With HISS, we obtain for an O vacancy with added 2 F near the interface of amorphous SiO2 on amorphous InGaZnO4 (model 2) (0.5 Å into the a-SiO2 from interface 2) (remark: one site in one model; includes a wider rearrangement of the stack; not checked against measurements) a ΔE of the passivation reaction with F2 molecules as reference, EF = midgap of a-InGaZnO4 (ΔE < 0 exothermic) of -6.38 eV and a ΔE_rxn for passivation from 2 HF releasing H2 (exothermic negative), at mid-gap EF of amorphous InGaZnO4 of -0.30 eV.

Calculations on V_O–F complex near the a-Al2O3/a-InGaZnO4 interface (0.7 Å into the a-InGaZnO4 from interface 2) with HISS (remark: one site in one model; a lower structure may be missing; not checked against measurements) yield a ΔE of the passivation reaction with F2 molecules as reference, EF = midgap of a-InGaZnO4 (ΔE < 0 exothermic) of -3.90 eV and a ΔE_pass for HF → passivated defect + 1/2 H2, EF at midgap of a-InGaZnO4 (negative = exothermic) of -0.86 eV.

With HSE06 hybrid DFT, we obtain for V_O–F complex near the a-HfO2/a-InGaZn4O7 interface (0.1 Å into the a-InGaZn4O7 from interface 2) (remark: one site in one model; a lower structure may be missing; not checked against measurements) a ΔE of the passivation reaction with F2 molecules as reference, EF = midgap of a-InGaZn4O7 (ΔE < 0 exothermic) of -3.06 eV and a ΔE_pass for HF → passivated defect + 1/2 H2, EF at midgap of a-InGaZn4O7 (negative = exothermic) of -0.16 eV.